{"formula": "fluorinated α-Al2O3 (0001) surface with an F coverage of 15.3 nm⁻²", "case": "reaction AlCl3* → Al vacancy + AlCl3(g) at a top Al atom (originally bonded to 3 O and 3 F), 1.37 nm² cell", "xc": "r2SCAN+rVV10", "remark": "not checked against measurements; a state may be metastable", "energy required for desorption of the etch product [eV]": 1.60}
{"formula": "single Ir adatom on a free-standing pristine 1T-PtSe2 monolayer", "xc": "RPBE on r2SCAN+rVV10 geometries", "remark": "not checked against measurements; may not be converged; a trap on the path costs more to leave", "barrier to cross the sheet from its landing position [eV]": 0.92}
{"formula": "vitreous InGaZnO4", "case": "one He atom, at one cell's bottleneck, in a ring of 1 Ga, 1 In, 2 Zn and 4 O atoms, centred 1.58 Å from the nearest atom of the undisturbed glass, closest contact He to Zn 1.85 Å", "xc": "r2SCAN on r2SCAN+rVV10 geometries", "remark": "not checked against measurements; a learned potential made the glass", "percolation barrier for permeation through the glass, measured from the free gas [eV]": 1.64, "diffusion barrier (highest point on the lowest-barrier path through the glass, relative to the lowest-energy site) [eV]": 1.32}
{"formula": "perovskite SrTiO3/LaAlO3 (111) superlattice", "case": "2 and 2 cation planes in turn, stress-free", "xc": "PBEsol", "remark": "not checked against measurements", "total energy minus the combined energy of 0.5 SrTiO3 and 0.5 LaAlO3, each in the perovskite structure [meV per formula unit]": 25.4}
{"formula": "B4 AlN with 8.33% As occupancy of the anion site", "case": "stress-free, Al48N44As4 cell", "xc": "r2SCAN+rVV10", "remark": "not checked against measurements", "a-axis lattice constant [Å]": 3.176, "c [Å]": 5.083}
{"formula": "dried amorphous SiO2 surface with strained, exposed Si and a free OH density of 1.4 nm⁻²", "case": "surface Si atom (bonded to 4 O, and to O of the adsorbate; 1.0 Å below the adsorbate-free surface's top heavy atom) beside intact adsorbed AlMe2(OiPr), coverage 0.69 per nm²", "xc": "PBEsol ΔSCF on r2SCAN+rVV10 geometries", "remark": "its lab check passed, but had no case like this; one small patch, and a learned potential made the glass; the surface is metastable, as it has a lower form; at best metastable, as a reacted form is lower", "Si 2p3/2 core-electron binding energy (CEBE) from the adsorbate-free substrate's vacuum level on a scale anchored to one measured line [eV]": 108.79, "Si 2p3/2 CLS relative to the substrate component [eV]": 0.22}
{"formula": "polar orthorhombic (Pca21) Hf0.5Zr0.5O2 with Cd on 9.38% of the cation sites and compensating vacancies on 4.69% of the O sites", "case": "stress-free, one quasi-random Zr15Hf14Cd3O61 cell, single domain, axis 1 the long one and 3 along the polarization as counted from fluorite", "xc": "HSE06", "remark": "not checked against measurements; the polar phase is strongly distorted; a more distorted form of the stress-free polar phase is lower; functionals disagree widely", "piezoelectric coefficient e33 [C m⁻²]": -0.51}
{"formula": "single gas-phase pair of neutral In and Hg atoms", "case": "lowest electronic state found, positive if the Hg end is positive", "xc": "scalar-relativistic r2SCAN", "μ at 0.4 Å separation [D]": 1.00, "μ at 0.45 Å separation [D]": -0.53, "μ at 0.5 Å separation [D]": -0.76, "μ at 0.6 Å separation [D]": 0.01, "μ at 0.7 Å separation [D]": -0.57, "μ at 0.8 Å separation [D]": -0.84}
{"formula": "coherently strained Re film on bare cubic TaN(100)", "case": "2 monolayers", "xc": "r2SCAN+rVV10", "remark": "includes a change of the substrate itself; a form with a torn or sheared substrate is lower; a soft, vacancy-free slab, unlike the real crystal; the slab's layers can slide, which moves energies by 0.2 eV", "surface work function [eV]": 4.69, "closest film–substrate contact to N, first film layer [Å]": 2.15, "average Bader charge of the first-layer atoms [e]": -0.05, "layer-resolved Hirshfeld spin moment per atom of the top layer, absolute value [μB]": 0.00, "ε_d − E_F (top layer) [eV]": -0.90}
{"formula": "gas-phase reaction Y(tBu)3 → YH(tBu)2 + Me2C=CH2", "xc": "ωB97M-V//PBE0-D3(BJ)", "remark": "not checked against measurements", "enthalpy of reaction at 298 K [kJ/mol]": 89.2, "Gibbs energy change on reaction at 298 K and 1 bar [kJ/mol]": 32, "Gibbs energy change on reaction at 500 K and 1 bar [kJ/mol]": -9, "Gibbs energy change on reaction at 700 K and 1 bar [kJ/mol]": -50}
{"formula": "N vacancy close to the interface between SiO2 and the underlying Si3N4", "case": "5.0 Å into the amorphous Si3N4 from interface 2, at a site bonded to 3 Si", "xc": "HSE06", "remark": "one site in one model", "net spin polarization N↑ − N↓ in charge state -3 [μB]": 0.00, "d(Si–Si), shortest across the vacancy in the -3 charge state [Å]": 2.37}
{"formula": "a-InGaO (In:Ga = 1:2)", "case": "O atom (bonded to 1 In and 2 Ga; 3.42 Å from the defect) at interstitial H (charge +1; as a hydroxyl; nearest metals Ga at 2.4 Å, In at 2.5 Å, Ga at 2.6 Å, In at 2.7 Å and Ga at 2.8 Å)", "xc": "LAK on r2SCAN geometries", "remark": "such values missed their lab check; a learned potential made the glass", "¹⁷O QCC (C_Q) [MHz]": 4.59}
{"formula": "SiClF2(ads) → SiF2(ads) + Cl(ads) on Si-terminated CoSi2(111)", "xc": "rev-vdW-DF2", "remark": "this method missed its lab check", "E_TS − E_IS, with the adsorbed reactant as initial state [eV]": 0.42}
{"formula": "gallium arsenide", "sg": "F-43m, No. 216", "case": "ordered alloy formed by replacing 1 out of every 8 Ga atoms with Be, neutral Ga7BeAs8 cell of symmetry F-43m, in tension along [111], other stresses relaxed", "xc": "r2SCAN", "volume change at 13.1% tensile strain [%]": 8.9, "volume change at 13.7% tensile strain [%]": 9.4, "volume change at 15% tensile strain [%]": 10.7, "volume change at 17.5% tensile strain [%]": 13.0}
{"formula": "Cl-loss channel forming OsO2⁻ in DEA to gaseous OsO2Cl", "xc": "r2SCAN-D4//ωB97X-D3(BJ)", "remark": "not checked against measurements", "thermochemical reaction threshold ΔE(0 K) [eV]": 1.56}
{"formula": "gaseous InFBr2", "xc": "RPBE//r2SCAN+rVV10", "remark": "only r2SCAN+rVV10 has a lab check's verdict", "dimerisation energy per dimer, negative if bound [eV]": -1.33}
{"formula": "gaseous CoBr3", "case": "name: cobalt tribromide", "xc": "binary-encounter-Bethe (BEB) theory on Hartree-Fock orbitals with an ωB97M-V threshold", "remark": "not checked against measurements; Hartree-Fock's electronic state may differ from DFT's", "maximum total electron-impact ionization cross section [Å²]": 13.6, "E(σ_max) for electron-impact ionization [eV]": 66}
{"formula": "aqueous Si etch reaction in which HF aided by acetic acid cleaves the Si-Si bond of the model cluster Si(SiH3)2(OH)-SiH3", "case": "3 further explicit waters, etchant at 1 mol/L, its parts already together, associative path", "xc": "r2SCAN-D4/SMD//B3LYP-D4", "remark": "this method missed its lab check", "activation free energy at 25 °C (largest rise from the reactants or any earlier minimum) [kJ/mol]": 87.6, "log10 of the reaction rate per bond in 1/s from the Eyring equation at 25 °C with the preassociated etchant complex at 1 M": -2.6}
{"formula": "Si27C18O45H54 model of organosilicate glass (SiCOH) with a methyl-to-silicon ratio of 2:3", "case": "reaction Si-CH3 + HBr → Si-Br + CH4 of one molecule with one Si-CH3 bond, at one 1.85 Å bond picked for a low product, with the attacked Si bonded to 3 O and 1 C, and the leaving C to 3 H and 1 Si at angles of 111°, 111° and 111° to the bond", "xc": "transition-state theory on r2SCAN+rVV10", "remark": "not checked against measurements; the glass is a bond-switching model; may be several orders of magnitude too high; no tunnelling or back reaction", "log₁₀ k (k in s⁻¹, from the reactant complex, 25 °C)": -15.1, "log10 per-bond rate (s⁻¹, equilibrated with 1 bar of gas, 25 °C)": -21.5}
{"formula": "gas-phase reaction SiH2(CH3)2 → Si(CH3)2 + H2", "xc": "PBE0-D3(BJ)", "imaginary frequency of the transition state (magnitude) [cm^-1]": 979, "shortest Si-H distance in the transition state (breaking bond) [Å]": 1.544, "longest Si-H distance in the transition state (breaking bond) [Å]": 1.693, "H–H separation in the transition state for the incipient bond [Å]": 1.049}
{"formula": "gas-phase reaction Al(C2H5)2(EtCp) → AlH(C2H5)(EtCp) + C2H4", "xc": "transition-state theory on CCSD(T)//PBE0-D3(BJ) with Lindemann falloff", "remark": "the same calculation in ωB97M-V missed its lab check on main-group rates", "log10(k/s⁻¹) at 300 °C and 100 Pa N2": -2.1}
{"formula": "AlH3 adsorbed on the (100) facet of RuAl with Al as the terminating layer", "xc": "r2SCAN+rVV10//rev-vdW-DF2", "remark": "the same calculation in rev-vdW-DF2 missed its lab check on binding energies", "ΔG_ads (harmonic approximation, 200 °C, 10 Pa) [eV]": -1.39, "ΔG_ads (harmonic approximation, 300 °C, 10 Pa) [eV]": -1.13, "ΔG_ads (harmonic approximation, 400 °C, 10 Pa) [eV]": -0.88}
{"formula": "wurtzite-type Al0.67Sc0.33N with magnesium substituted on 4.17% and hafnium on 4.17% of the cation sites", "case": "stress-free, one quasi-random Al28Sc16Hf2Mg2N48 cell", "xc": "r2SCAN+rVV10", "effective coordination number of Al": 4.0, "average bond length of Al [Å]": 1.909, "effective coordination number of Sc": 4.0, "average bond length of Sc [Å]": 2.078, "effective coordination number of Hf": 4.0, "average bond length of Hf [Å]": 2.054}
{"formula": "sphalerite-structure AlN:(Mg,Hf) with 4.17 at.% Mg and 4.17 at.% Hf relative to all cations", "case": "stress-free, one quasi-random Al44Mg2Hf2N48 cell", "xc": "r2SCAN", "remark": "not checked against measurements", "a-axis lattice constant [Å]": 4.408}
{"formula": "PZT 50/50", "sg": "R3m, No. 160", "case": "substitutional silicon impurity at the oxygen site, on the 9b site with 1 Ti + 1 Zr neighbours at a mean 2.05 Å", "xc": "r2SCAN", "nearest-neighbour Si–O distance, charge state +4 [Å]": 1.68, "Si dopant offset from the lattice site at q = +4 [Å]": 1.96, "nearest-neighbour Si–O distance, charge state +2 [Å]": 1.68, "Si dopant offset from the lattice site at q = +2 [Å]": 1.33, "nearest-neighbour Si–Ti distance, charge state -2 [Å]": 2.34, "Si dopant offset from the lattice site at q = -2 [Å]": 0.35}
{"formula": "clean TiN(100)", "case": "ordered monolayer of the amine C8H19N (R-NH2 → RNH2*, R = octyl)", "xc": "rev-vdW-DF2", "remark": "this kind of calculation missed its lab check", "most favourable monolayer density in terms of energy per molecule (of 3.2, 3.74 and 4.48) [molecules/nm²]": 3.20}
{"formula": "gas-phase dissociative electron attachment e⁻ + SiMe2(OMe) → SiMe2 + OCH3⁻", "xc": "ωB97M-V//ωB97X-D3(BJ)", "remark": "not checked against measurements", "thermochemical reaction threshold ΔE(0 K) [eV]": 2.13}
{"formula": "tetragonal (P42/nmc) HfO2 with N on 3.12% of the anion sites and compensating vacancies on 1.56% of the O sites", "case": "stress-free, Hf32O61N2 cell", "xc": "r2SCAN+rVV10", "remark": "the tetragonal cell is distorted, and is tetragonal only on average; the atoms moved further after the cell was relaxed, which leaves some stress", "effective coordination number of Hf": 6.6, "average bond length of Hf [Å]": 2.135, "effective coordination number of O": 3.3, "average bond length of O [Å]": 2.135, "effective coordination number of N": 3.9, "average bond length of N [Å]": 2.141}
{"formula": "reaction MeCpH* → (MeCp)* + H* on Pt(111)", "case": "MeCpH: 1-methylcyclopentadiene", "xc": "harmonic transition-state theory on rev-vdW-DF2", "remark": "this method missed its lab check on barriers", "log10 k_fwd (s⁻¹) at 200 °C": 8.0, "log10 k_fwd (s⁻¹) at 300 °C": 9.1, "log10 k_fwd (s⁻¹) at 400 °C": 9.8, "common logarithm of the rate constant of the back reaction in s⁻¹ per site, at 300 °C and unit coverages": 6.2, "log10 of the reactive uptake coefficient per gas-surface collision at T = 300 °C": 0.0}
{"formula": "non-crystalline HfO2 with 6.7 surface OH groups per square nanometer", "case": "reaction C4H4N* + H* → pyrrole at a full inhibitor layer of pyrrole (bound by pyrrole + OH* → C4H4N* + H2O; 3.3 per nm²), 1.19 nm² cell", "xc": "transition-state theory on optB88-vdW//r2SCAN+rVV10", "remark": "r2SCAN+rVV10 missed its lab check on layers' densities and losses; one patch of a glass that a learned potential made", "forward Arrhenius activation energy at 250 °C [eV]": 0.42, "log10 of the forward rate constant in s⁻¹ at 250 °C": 8.8, "decadic logarithm of the reverse reaction rate constant, k in s⁻¹, at 250 °C": 10.9, "E_a,des of the gaseous product at 250 °C (Arrhenius) [eV]": 0.70, "lg(k_des/s⁻¹) for gaseous product desorption, T = 250 °C": 10.0}
{"formula": "MoOCl4 precursor or reactant on an unpassivated cubic TaN (100) surface, distorted", "case": "coverage 0.65 per nm², reacted: split into MoCl4 (on N and Ta) and O (on Ta), 1 Mo-O bond opened", "xc": "r2SCAN+rVV10", "remark": "this method missed its lab check; the thin slab distorts; the surface is metastable, as it has a lower form; other products may be lower", "reactive adsorption energy E_ads vs. gas-phase adsorbate (more negative = stronger binding) [eV]": -7.76}
{"formula": "Ruddlesden-Popper Sr2TiO4 with 2 La for Sr and 2 Sc for Ti in 4 formula units", "case": "lowest arrangement found, stress-free, space group Pc, the ideal Ruddlesden-Popper cell's axes a ≤ b, single domain at 0 K and fixed strain", "xc": "PBEsol", "remark": "the same calculation in r2SCAN+rVV10 missed its lab check", "b-axis relative permittivity between −1 and +1 MV/cm": 29.9, "P_ind along b (E = 1 MV/cm, stiffer sense) [μC cm⁻²]": 2.55, "b-axis energy storage density (ESD) at 1 MV/cm in the stiffer sense [J/cm³]": 1.27, "P_ind along b at 1 MV/cm (softer field polarity) [μC cm⁻²]": 2.56, "energy storage density at 1 MV/cm along b, in the softer direction [J/cm³]": 1.28}